Computed values

C<sub>5</sub>FeSe<sub>5</sub> (space group C2/c, #15), (100) in-plane biaxial strain of +2%, no out-of-plane cell relaxation
functional: DFT (r2SCAN)
hole effective mass (harmonic mean over directions): 1.219 m_e

Cd<sub>4</sub>PbSe<sub>5</sub> (space group Imm2, #44), under uniaxial strain of -3% in the [001] direction
functional: DFT (r2SCAN)
remark: doubtful
hole effective mass (harmonic mean over directions): 3.023 m_e

SnGeSTe (space group Pm, #6), under uniaxial strain of +3% in the [010] direction
functional: TPSS
hole effective mass (harmonic mean over directions): 0.238 m_e

VSc<sub>2</sub>AsO<sub>8</sub> (space group I-4, #82), uniaxial strain ∥ [001]: +2%, transverse dimensions constant
functional: DFT-PBEsol
remark: doubtful
hole effective mass (harmonic mean over directions): 2.470 m_e

C<sub>10</sub>H<sub>6</sub>Tl<sub>2</sub>F<sub>4</sub>N<sub>4</sub> (space group C2/m, #12), P = 3 GPa
functional: HSE06+D3(BJ)
remark: doubtful
hole effective mass (harmonic mean over directions): 2.107 m_e

SrO<sub>3</sub> (space group P-42<sub>1</sub>m, #113)
functional: DFT-PBEsol
hole effective mass (harmonic mean over directions): 1.711 m_e
Voigt–Reuss–Hill shear modulus: 45.17 GPa
VRH-averaged elastic modulus E: 114.2 GPa
elastic stiffness coefficient c<sub>11</sub>: 137.9 GPa
elastic stiffness coefficient c<sub>12</sub>: 80.22 GPa

C<sub>18</sub>H<sub>4</sub>Cl<sub>4</sub>As<sub>4</sub>S<sub>4</sub> (space group P-1, #2), uniaxial strain ∥ [001]: +3%, transverse dimensions constant
functional: HSE06+D3(BJ)
remark: doubtful
hole effective mass (harmonic mean over directions): 2.742 m_e

ZnSiSb<sub>2</sub> (space group Pna2<sub>1</sub>, #33)
functional: DFT (r2SCAN)
hole effective mass (harmonic mean over directions): 0.142 m_e